DFT results

rSCAN predicts that monoclinic KNaYScTe4 (#10) (remark: doubtful: it includes the strain energy of another functional's geometry) has a mixing enthalpy with respect to P2/m K2YScTe4 and P2/m Na2YScTe4 of 20.50 meV per atom.